Calculated properties

Q: What does transition-state theory on r²SCAN+rVV10 with PBEsol's prefactor give for a single W adatom on Ru(0001) with Mn in a quarter of its top layer (remark: not checked against measurements; the added element's arrangement is assumed)?
A: The hopping rate per path in the easiest direction at 25 °C is 1.7e-12 s⁻¹, the hopping rate per path in the easiest direction at 100 °C is 1.2e-07 s⁻¹, the hopping rate per path in the easiest direction at 250 °C is 0.044 s⁻¹ and the hopping rate per path in the easiest direction at 400 °C is 52 s⁻¹.

Task: estimate the PBEsol + Landauer transport result for W substituting for Ru at the Σ5 (310)[001] symmetric tilt grain boundary in CsCl-type RuAl (1.18 solute atoms per nm²) (remark: the same calculation in r2SCAN missed its lab check on pure metals' clean boundaries; may not be converged).
Answer: impurity-induced excess boundary resistance (resistance × area) -0.010 fΩ m², specific resistance 2.24 fΩ m², ⟨R⟩, average electron reflection probability 74.6 % and Landauer conductance per unit cross-sectional area 0.3332 ×10¹⁵ S/m²

Q: What does PBEsol ΔSCF on HSE06 geometries give for a Hf atom (bonded to 6 O at 1.90 to 2.64 Å; 2.5 Å from the defect's centre; 0.8 Å into the monoclinic HfO2 from the interface) at an O vacancy (charge +1; spin moment 1 μB; 2.6 Å into the monoclinic HfO2 from the interface) in a stack of monoclinic HfO2(001) on amorphous SiO2 (remark: atoms' shifts narrowly missed their lab check; one small model of the interface; the frozen core made Hf's shifts 21% too large in test molecules)?
A: The Hf 4f core-level shift in the initial-state approximation, with respect to the same atom in the absence of the defect is 0.29 eV.

Q: What does DFT-r2SCAN give for Al substituting for Ti at the coincidence interface of C54 TiSi2(001) with Ru(0001) (one solute per 0.79 nm² of interface, 1:3 commensurate surface cells, twist angle 29.9°, in-plane strains of 2% and 1.4% in Ru, axes chosen so that a < b < c) (remark: not checked against measurements; an idealized interface, with no sites tried inside the Ru; the conductor would break within itself first)?
A: The free-surface segregation energy from a substitutional site in bulk TiSi2 (negative if bound) (solute on the Ru fracture surface) is -2.36 eV.

Q: What does r²SCAN-D4//ωB97X-D3(BJ) give for an intermediate of the gas-phase ligand exchange MoBr4 + Al(CH3)2Cl → MoBr3Cl + Al(CH3)2Br (triplet, with both the old and the new bonds) (remark: not checked against measurements)?
A: The enthalpy change from the free reactants at 298 K is -65.0 kJ mol⁻¹.

Q: What does rev-vdW-DF2//r²SCAN+rVV10 give for Ti(OiPr)4 adsorbed on bare AlN(10-10) (associative (non-dissociative) adsorption at 0.59 nm⁻²) (remark: not checked against measurements)?
A: The adsorption energy (negative if bound) is -4.96 eV.

Task: estimate the r²SCAN+rVV10 result for wurtzite Al0.67Sc0.33N with Ca on 4.17% of the cation sites and O on 4.17% of the anion sites (zero stress, one Al30Sc16Ca2N46O2 SQS supercell, coherent switching path through the planar layered-hexagonal structure) (remark: not checked against measurements).
Answer: polarization reversal barrier 91.2 meV per formula unit, end-point energy difference of the switching path (final minus initial) at fixed dopant arrangement 5.0 meV per formula unit and P_s = ΔP/2 along the c axis 101.1 μC/cm²

Task: estimate the rev-vdW-DF2 result for TiCl4 adsorbed at the bare (100) face of cubic TaN, distorted (associative (non-dissociative) adsorption at 0.65 nm⁻²) (remark: the same calculation in r2SCAN+rVV10 missed its lab check; the thin slab distorts; the surface is metastable, as it has a lower form).
Answer: adsorption energy (negative if bound) -4.71 eV

Q: What does RPBE give for H interstitial at the (114)[1-10] symmetric tilt GB in C11b WSi2 (Γ = 1/0.82 atoms/nm²) (remark: not checked against measurements)?
A: The Rice-Wang embrittlement energy per solute atom, signed negative for embrittlers and positive for cohesion enhancers, solute at its lowest-energy site on either fracture surface is -0.89 eV.

Task: estimate the optB88-vdW//rev-vdW-DF2 result for CH2CHCH* → CHCHCH* + H* on Hf/N-terminated HfN(100) (remark: not checked against measurements; the program warned about an electronic state).
Answer: ΔE of reaction with adsorbates at infinite separation 0.14 eV

Task: estimate the unimolecular rate theory on ωB97M(2)//PBE0-D3(BJ) result for gaseous CH3CH(CH3)NCHCHO (p = 10 Pa, p(N2) = 100 Pa) (remark: the same calculation in ωB97M-V missed its lab check on main-group rates; faster routes may be missing).
Answer: log k upper limit (base 10, k in s⁻¹) for total one-step unimolecular decomposition at 100 °C -23.3, log k upper limit (base 10, k in s⁻¹) for total one-step unimolecular decomposition at 200 °C -14.3, log k upper limit (base 10, k in s⁻¹) for total one-step unimolecular decomposition at 300 °C -8.4, log k upper limit (base 10, k in s⁻¹) for total one-step unimolecular decomposition at 400 °C -4.3 and temperature for an upper-limit total one-step unimolecular decomposition rate of 0.01 s⁻¹ 475 °C

Task: estimate the DFT-r2SCAN result for a substitutional Rh dopant in diamond-cubic germanium (charge state -1) (remark: rough, as its electronic state depends on the k-points).
Answer: Rh off-centering distance d_off 0.20 Å

Task: estimate the DFT-r2SCAN result for interstitial C diffusion in RhAl (rhodium aluminide) [Pm-3m] (C surrounded by 4 Al and 2 Rh at the rate-determining saddle point for three-dimensional diffusion).
Answer: ħω of C (softer of two modes perpendicular to the path, fixed host) 67 meV and energy ħω of the higher of the two C modes transverse to the diffusion path (frozen lattice) 100 meV

Task: estimate the ωB97M-V//PBE0-D3(BJ) result for the gas-phase reaction Mg(dmae)2 → Mg(dmae) + dmae (dmae: 2-dimethylaminoethoxo) (remark: not checked against measurements).
Answer: bond dissociation enthalpy (BDE) at 298 K 495.2 kJ mol⁻¹, reaction free energy at 298 K and 1 bar 430 kJ mol⁻¹, reaction free energy at 500 K and 1 bar 384 kJ mol⁻¹ and reaction free energy at 700 K and 1 bar 337 kJ mol⁻¹

Q: What does PBEsol ΔSCF on r²SCAN+rVV10 geometries give for an S atom (in CH3O2S; bonded to 2 O and C, and to Co of the surface) of reacted MeSO3H (split into CH3O2S (on Co) and OH (on Co)) on adsorbate-free Co (0001) facet (areal coverage of 1.19 per square nanometer) (remark: its lab check passed, but had no case like this; other products may be lower)?
A: The S 2p3/2 XPS peak position on a Fermi-referenced binding-energy scale calibrated with one measured line is 165.98 eV.

Task: estimate the DFT-PBEsol result for HfO2:Ce (Pca2₁, Ce on 6.25% of cation sites) ((111)-oriented film at +3% epitaxial strain, biaxial, one Hf30Ce2O64 special quasirandom structure, uniform switching through the t-phase) (remark: the same calculation in r2SCAN+rVV10 missed its lab check; the tetragonal structure is distorted; real films switch at far lower fields).
Answer: forward-switching intrinsic E_c, from the steepest gradient of the energy–polarization path 6.7 MV/cm and intrinsic E_c from the steepest slope of the path (backward) 23.6 MV/cm